DFT results

NH₂-functionalized reconstructed α-cristobalite SiO₂(101) after replacing 2.5 NH₂ per square nanometre with F, reaction NH2(surface) + 1/2 F2(g) → F(surface) + 1/2 N2(g) + H2(g), 1.63 nm² cell | HSE06//r²SCAN+rVV10 (remark: not checked against measurements; the surface is metastable, as it has a lower form) | mean reaction energy between zero coverage and this coverage -2.65 eV
niobium (110) surface, bare before adsorption, with 9.8 × 10¹⁴ O atoms/cm² adsorbed, reaction 1/2 O2(g) → O(surface), 0.92 nm² cell | r²SCAN+rVV10 (remark: this method missed its lab check) | mean reaction energy between zero coverage and this coverage -4.98 eV | coverage-averaged reaction energy, 6.5 nm⁻² → this coverage -4.58 eV
Cl-covered GaAs(110) at a coverage of 13.3 Cl atoms/nm², starting from the clean surface, reaction HCl(g) → Cl(surface) + 1/2 H2(g), 1.35 nm² cell | RPBE//r²SCAN+rVV10 (remark: r2SCAN+rVV10 missed its lab check on metals; a rebuilt layer, which a real surface needn't reach) | mean reaction energy between zero coverage and this coverage -0.35 eV
rhodium (111) surface, bare before adsorption, with 12.1 × 10¹⁴ S atoms/cm² adsorbed, reaction 1/2 S2(g) → S(surface), 0.75 nm² cell | RPBE//r²SCAN+rVV10 (remark: r2SCAN+rVV10 missed its lab check; a rebuilt layer, which a real surface needn't reach; r2SCAN+rVV10's magnetism here may be an artefact) | mean reaction energy between zero coverage and this coverage -1.53 eV | coverage-averaged reaction energy, 8.0 nm⁻² → this coverage -0.73 eV